Ir₂Pd (I4/mmm), In replacing Ir, doped at 1 in 18, biaxially strained by -0.8% in the (001) plane by DFT (PBEsol) → unit-cell parameter a 2.699 Å, c-axis lattice parameter 11.75 Å, average bond length at the dopant site (12 nearest neighbors) 2.733 Å, lattice volume change on a per-atom basis 0.877 %
ordered HfSe₁.₅S₀.₅ (P3̄m1) by LAK (remark: doubtful: it includes the strain energy of another functional's geometry) → enthalpy of mixing ΔH_mix from the P3̄m1 end members HfS₂ and HfSe₂ 2.661 meV/atom